Calculated properties

Q: What does HSE06 give for AgLa4O7 (C2/m) (remark: or more, without spin-orbit coupling)?
A: The electron mass in HSE06, in the heaviest direction is 50 mₑ.